DFT results

an O vacancy near the interface of SiO2 on Si(001) (model 3), 2.0 Å into the amorphous SiO2 from interface 1, total charge 0, reaction: Si-Si + H2O → Si-OH + H-Si by RPBE (remark: one path at one site in one model; not checked against measurements) → forward barrier height 1.05 eV, reverse barrier 1.87 eV, E_FS − E_IS -0.82 eV
O vacancy in the vicinity of the a-SiO2/a-HfO2 interface, 1.4 Å into the amorphous SiO2 from interface 2, total charge +1, reaction: H in the O vacancy → the vacancy + H on a nearby anion by HISS (remark: one path at one site in one model; an end point may not be fully relaxed; may include a change elsewhere in the stack; more than one step, with one saddle converged; the reactants have a lower arrangement; not checked against measurements) → forward barrier height 3.46 eV
Al-N3 dangling bond near the polar Al0.25Ga0.75N/Si3N4 interfaces, 0.7 Å into the Al0.25Ga0.75N from interface 1, the metal face, (0001), of Al0.25Ga0.75N against Si3N4, total charge 0, reaction: Al-H → bare Al + H on a nearby anion by RPBE (remark: one path at one site in one model; not checked against measurements) → forward barrier height 1.96 eV, reverse barrier 0.04 eV, E_FS − E_IS 1.92 eV
regular O atom near the interface of nitrided SiO2 on the polar faces of 4H-SiC, 1.0 Å into the amorphous SiO2 from interface 1, the Si face, (0001), of 4H-SiC against nitrided SiO2, total charge +1, reaction: H in a bond of the channel → H on the interface's O by r2SCAN meta-GGA (remark: one path at one site in one model; not checked against measurements) → forward barrier height 0.74 eV, reverse barrier 1.52 eV, E_FS − E_IS -0.77 eV
a Si dangling bond (backed by two Si and one Ge) near the interface of SiO2 on Si0.75Ge0.25(110) strained to Si, 0.8 Å into the Si0.75Ge0.25 from interface 2, total charge +1, reaction: Si-H + H in a bond of the channel → bare Si + H2 by HISS (remark: one path at one site in one model; an end point may not be fully relaxed; more than one step, with one saddle converged; the reactants have a lower arrangement; the same calculation in HSE06 missed its lab check) → forward barrier height 0.76 eV